DFT results

DFT-HSE06 gives the germanium-fluorine pair (Ge_{Si}–F_{i}) in silicon (Si) (remark: shallow levels aren't counted) a maximum stable charge of 1 e and a lower limit of the stable charge-state range of -1 e. DFT-r2SCAN predicts that electron self-trapping in wurtzite-stannite Cu2HgSiSe4 (remark: no self-trapped carrier was found) has a trapping energy of 0.00 eV. r2SCAN with HSE06 band edges predicts that F on S's site in Sr2ScGaS5 (Cmc21) (site 4a at 0 0.35 0.68) (remark: further charges may be stable) has a (+1/0) donor level above the valence band of 2.64 eV and a (+1/0) donor level below the conduction band of 0.29 eV. DFT-HSE06 predicts that the (111) surface plane of TiSi2-type RuAl2 (Al-terminated, with Al and Ru beneath, from the bulk band edges) has an ionisation energy of 3.9 eV. DFT-r2SCAN gives the (010) surface plane of magnesium thiogallate (MgGa2S4) (C2/c) (MgS2-terminated, with Ga2S2 beneath, from the bulk band edges) an ionisation energy of 6.2 eV. r2SCAN with HSE06 band edges predicts that a zinc-site vacancy (VZn) in CdZn4Se5 (I-4m2) (Wyckoff 4e, x = 0, y = 0, z = 0.39) (remark: further charges may be stable) has a (−1/−2) double acceptor level above the valence band of 0.93 eV and a (−1/−2) double acceptor level below the conduction band of 1.18 eV. DFT-r2SCAN gives the (110) surface plane of B2 nickel monosilicide (Pm-3m) (NiSi-terminated, with NiSi beneath) a Δz of surface Ni (positive away from the slab center) of -0.13 Å and a Δz of surface Si (positive away from the slab center) of 0.07 Å. r2SCAN with HSE06 band edges predicts that a hydrogen-site vacancy (VH) in NaLiB2N2H10 (P-1) (2i site, fractional coordinates 0.47, 0.59, 0.62, in equilibrium with the competing phases the host would decompose into) (remark: further charges may be stable) has a formation energy at the VBM for charge state +1 of -1.78 eV, a formation energy at the VBM for charge state 0 of 1.71 eV and a formation energy at the VBM for charge state -1 of 6.74 eV. r2SCAN+rVV10 gives TaV2Se6 (C2/m) a layer exfoliation energy of 20.5 meV/Å², an energy per atom required to isolate a layer from the bulk of 72 meV/atom, an interlayer binding energy for an energetically more favourable stacking of 22.4 meV/Å², a single-layer electronic density of states at the Fermi energy of 0.18 per eV per atom and a VB–CB overlap (monolayer) of 0.33 eV. r2SCAN+rVV10 with HSE06 band edges gives a tellurium interstitial (Te_{i}) in Cd3BeTe4 (I-42m) (at the allowed chemical potentials that minimize its formation energy) a defect formation energy at mid-gap of 1.80 eV. r2SCAN+rVV10 with HSE06 band edges gives Fe on Ge's site in Ba2GeS4 (Pnma) (remark: The perfect crystal gains by a distortion that a defect or a carrier set off in another calculation, so it is probably unstable at 0 K, and these numbers are for the undistorted form) a (−1/−2) double acceptor level above the valence band of 2.82 eV and a (−1/−2) double acceptor level below the conduction band of 0.55 eV. DFT-HSE06 predicts that the (101) surface of CuTaS3 (Pnma) (ending in Cu over S, from the bulk band edges) has an ionisation energy of 5.7 eV.